Simulation summary

| crystal | symmetry | method | result |
|---|---|---|---|
| W3Si5Ge | #5 | PBEsol | Hill-averaged shear modulus GH 147.9 GPa; E_VRH 364.6 GPa; highest Gamma-point phonon wavenumber of the calculated cell 415.3 1/cm; energy relative to the composition-weighted average of WSi2 and WGe2 in their P6222 forms 15.12 meV atom⁻¹; polycrystalline Poisson's ratio ν (Hill average) 0.233; longitudinal sound velocity vl (polycrystalline) 6.402 km/s |
| Co2AgS4 | I41/amd | PBEsol | cell parameter a 6.784 Å; unit-cell edge length c 9.591 Å |